Lu4In2C3At6 (space group C2/m) by rev-vdW-DF2 => volume 26.5 Å³ per atom
(110) MnIrCoAl surface (space group F-43m), film thickness 10.3 Å by DFT-PBEsol => density of states within about 0.2 eV of the Fermi level 0.854 states/eV per atom, spin polarisation near the Fermi level 35.79 %, largest spin moment on one atom 3.277 μB
K2TiS3 (space group C2/c) by DFT-HSE06 => theoretical widest gap near the Fermi level 2.193 eV, theoretical gap between filled and empty levels 2.193 eV
Nb3In (space group Pm-3n), Hg substituting for In, 1 in 8 by DFT-HSE06 => density of states within about 0.4 eV of the Fermi level 1.045 states/eV per atom